[DFT (PBEsol)] MnRuP (space group P-62m) (remark: not the ground state): volume = 12.8 Å³/atom
[OFR2] Cr5Ir (space group P4/mmm), +1.5% biaxial strain in the (001) plane (remark: doubtful): net magnetic moment = 0.38 μB/atom